DFT results

PBEsol run on B20 RuGe in P213, -0.75% biaxial strain in the (001) plane finished: density = 10.31 g cm⁻³, mean nearest-neighbor separation = 2.444 Å, shortest Ge–neighbor distance in the first coordination shell = 2.444 Å, longest Ge–neighbour distance in the first coordination sphere = 3.009 Å, out-of-plane strain ε⊥ for the (001) orientation = 0.893 %
r2SCAN run on GaIn5P3As3 in P3m1 finished: density = 5.090 g cm⁻³, mean nearest-neighbor separation = 2.549 Å, a = 4.185 Å, lattice constant c = 20.68 Å, In-site bond length averaged over the 4 nearest neighbours = 2.582 Å
PBE run on AgYO2 in R-3m finished: density = 6.495 g cm⁻³, mean nearest-neighbor separation = 2.375 Å, a = 3.483 Å, lattice constant c = 16.70 Å, Ag-site bond length averaged over the 6 nearest neighbours = 2.622 Å
PBEsol run on Ba2ZrSnO6 in P4/mmm finished: density = 6.691 g cm⁻³, mean nearest-neighbor separation = 2.247 Å, a = 5.870 Å, lattice constant c = 4.182 Å, Ba-site bond length averaged over the 12 nearest neighbours = 2.942 Å
PBE run on CoNiC2 in Amm2 finished: density = 7.282 g cm⁻³, mean nearest-neighbor separation = 1.703 Å, a = 2.533 Å, lattice parameter b = 3.674 Å, lattice constant c = 6.941 Å, d_avg (Ni site to first-shell neighbours) = 1.905 Å
r2SCAN run on rock salt CdTe finished: density = 7.062 g cm⁻³, mean nearest-neighbor separation = 3.044 Å, a = 6.089 Å, Cd-site bond length averaged over the 6 nearest neighbours = 3.044 Å; vs measured: CdTe (zincblende, F-43m): density = 5.87 g/cm³
r2SCAN run on CaSi2 in Fm-3m finished: density = 2.200 g cm⁻³, mean nearest-neighbor separation = 2.868 Å, a = 6.623 Å, minimum distance from Ca to any other atom = 2.868 Å; vs measured: CaSi2 (C12, R-3m): density = 2.5 g/cm³
PBEsol run on WN in P63/mmc finished: density = 16.47 g cm⁻³, mean nearest-neighbor separation = 2.159 Å, a = 2.832 Å, lattice constant c = 11.49 Å, minimum distance from W to any other atom = 2.141 Å; vs measured: WN (phase not stated): density = 15940 kg/m³